crystal; space group; case; theory; work function Φ [eV]
(10-10) Sn3Cu2Au surface; P-3m1, trigonal; 7.3 Å film; HSE; 4.22
(110) Zn2PdNb surface; P4/mmm, tetragonal; 8.1 Å film; LDA; 4.70